First-principles data

At the r2SCAN level, Au₅As (P4/mmm) shows an interband ε2 (3 eV) of 9.3 and an interband ε2 (5 eV) of 6.2.
At the r²SCAN+rVV10 level, BaPdPtBi₂ (P2₁/m) shows an interband ε2 (3 eV) of 9.8 and an interband ε2 (5 eV) of 7.5.
At the r2SCAN level, Sc₄AgZn₃ (R3̄m) shows an interband ε2 (3 eV) of 10 and an interband ε2 (5 eV) of 6.9.
According to r2SCAN, Ca₂RhPdZn (Imm2) has an interband ε2 (0.5 eV) of 42, an interband ε2 (0.75 eV) of 29, an interband ε2 (1 eV) of 17, an interband ε2 (1.25 eV) of 15, an interband ε2 (1.5 eV) of 14 and an interband ε2 (2 eV) of 12.
At the r2SCAN level, Cu₃Ag (C2/c) shows an interband ε2 (0.5 eV) of 14, an interband ε2 (0.75 eV) of 3.9, an interband ε2 (1 eV) of 1.8, an interband ε2 (1.25 eV) of 0.94, an interband ε2 (1.5 eV) of 0.58 and an interband ε2 (2 eV) of 5.7.
At the r²SCAN+rVV10 level, La4SbAsSe2 (P2/m) shows an interband ε2 (0.5 eV) of 7.4, an interband ε2 (0.75 eV) of 2.8, an interband ε2 (1 eV) of 1.2, an interband ε2 (1.25 eV) of 0.71, an interband ε2 (1.5 eV) of 0.59 and an interband ε2 (2 eV) of 3.3.
At the r2SCAN level, Li3Ga2 (R-3m) shows an interband ε2 (0.5 eV) of 12, an interband ε2 (0.75 eV) of 4.3, an interband ε2 (1 eV) of 2.3, an interband ε2 (1.25 eV) of 1.7, an interband ε2 (1.5 eV) of 2.5 and an interband ε2 (2 eV) of 17.
At the r2SCAN level, Sc₂Hf₂Ag (I4/mmm) shows an interband ε2 (3 eV) of 9.3 and an interband ε2 (5 eV) of 5.4.